First-principles data

Calculations on potassium gold antimonide (K3Au3Sb2) in R-3m, No. 166 with r2SCAN+rVV10 yield an energy of formation of -0.5 eV per atom.
Calculations on sodium lanthanum telluride (NaLaTe2) in I41/amd, No. 141 with r2SCAN+rVV10 yield a computed least direct gap of 1.70 eV.
With DFT-r2SCAN, we obtain for K2LiCuF4 in P4/mmm a net moment of 0.0 μB per atom.
With r2SCAN+rVV10, we obtain for ThIF3 in Pnma an energy of formation of -3.6 eV per atom.
With r2SCAN+D3, we obtain for LaHBr2 in P63/mmc an energy of formation of -1.8 eV per atom.
Calculations on the Tm-Ni-In-Ga compound Tm2Ni4InGa in Pmm2, No. 25 with DFT-PBEsol yield a density of 9.82 g/cm³ and a states at Fermi level of 0.57 per eV per atom.
With rev-vdW-DF2, we obtain for TlAl3P2S2 in I-4m2, No. 119 a density of 3.87 g/cm³ and an energy above competing phases of 41 meV/atom.
Calculations on MoN on nitride planes Al·Al·Al·Al·Al·Ga on GaN at −1.2% strain, In in channel plane 2 with PBE (remark: planes in order from the GaN) yield a sheet density of 19.5 10¹²/cm², a mean barrier height of 1.64 eV, a least buckling of a nitride plane of 0.59 Å, a depth of the electron gas of 3.79 Å and a subband splitting of 0.931 eV.